| Crystal | Case | Method | Remark | Result |
|---|---|---|---|---|
| Sc₂O₃ glass | reaction Sc-O + HF → Sc-F + H-O of one molecule with one Sc-O bond, lowest of all such bonds tested | PBE0-D3(BJ) on r²SCAN+rVV10 geometries | the same calculation in r2SCAN+rVV10 missed its lab check on reaction energies; a learned potential made the glass; the search is unsure in glasses with a metal; the attacked bond doesn't fully break | ΔrE relative to the infinitely separated molecule and glass, negative if exoergic -1.85 eV |
| the reaction Zr(CH3)Cp2* → ZrCp2* + CH3* on Al-terminated D023-ZrAl3(110) | - | r²SCAN+rVV10//rev-vdW-DF2 | this method puts whole depositions too far uphill | ΔE of reaction with adsorbates at infinite separation -0.01 eV |
| elementary step SiH₂F* → SiH₂* + F* on the Si-terminated (210) surface of HfSi (cell with b < c < a) | - | rev-vdW-DF2 | not checked against measurements | ΔE of reaction with adsorbates at infinite separation -0.40 eV |
| the reaction MoBr2* → MoBr* + Br* on Si-terminated hexagonal MoSi2(10-11) | - | rev-vdW-DF2 | this method puts whole depositions too far uphill; the surface itself rearranges | ΔE of reaction with adsorbates at infinite separation -0.34 eV |
| otherwise H-terminated Si(001)-(2×1) with rebonded SB steps | reaction Cl* + H* → HCl(g) (recombinative desorption) at two neighbouring rebonded atoms at a step's foot (Si-Cl and Ge-H), surface cell area 4.73 nm² | RPBE//r²SCAN+rVV10 | not checked against measurements | energy change of reaction, final state = separated products 2.39 eV |
| the reaction Ni(EtCp)* → Ni* + (EtCp)* on Al-terminated Ni2Al3(10-11) | - | RPBE//rev-vdW-DF2 | this method puts whole depositions too far uphill | ΔE of reaction with adsorbates at infinite separation 0.89 eV |
| H₂O₂* → 2 OH* step on the Rh(111) surface at an EtCp precoverage of 1.9 per nm² | 1.57 nm² surface supercell | rev-vdW-DF2 | not checked against measurements | ΔE of reaction with adsorbates at infinite separation -2.84 eV |
| the reaction SiCl2OCH(CH3)2* → SiClOCH(CH3)2* + Cl* on Si/Ti-terminated Ti5Si3(0001) | - | RPBE//rev-vdW-DF2 | not checked against measurements; the program warned about an electronic state | ΔE of reaction with adsorbates at infinite separation -1.16 eV |
| surface reaction HCOOH(ads) → HCO(ads) + OH(ads) on (CH₃)₃CN-covered Mo(110) (1.7 (CH₃)₃CN per nm²) | 1.75 nm² surface supercell | r²SCAN+rVV10//rev-vdW-DF2 | not checked against measurements | ΔE of reaction with adsorbates at infinite separation -1.67 eV |
| the reaction CH3CH(CH3)NC(CH2)NCH(CH3)CH3* → CH3CH(CH3)NC(CH)NCH(CH3)CH3* + H* on Co/Si-terminated CoSi2(110) | - | RPBE//rev-vdW-DF2 | not checked against measurements | ΔE of reaction with adsorbates at infinite separation -0.04 eV |
| surface reaction HCOOH* → COOH* + H* over Ir(111) in the presence of 1.9 adsorbed acac groups per nm² | 1.61 nm² cell, acac: acetylacetonate | optB88-vdW//rev-vdW-DF2 | not checked against measurements | ΔE of reaction with adsorbates at infinite separation -0.79 eV |
| amorphous GeSe2 | reaction Ge-Se + HF → Ge-F + H-Se of one molecule with one Ge-Se bond, at one 2.56 Å bond picked for a low transition state, with the attacked Ge bonded to 2 Se, and the leaving Se to 2 Ge at an angle of 111° to the bond | PBE0-D3(BJ) on r²SCAN+rVV10 geometries | the same calculation in r2SCAN+rVV10 missed its lab check on reaction energies; a learned potential made the glass | ΔrE relative to the infinitely separated molecule and glass, negative if exoergic -0.13 eV |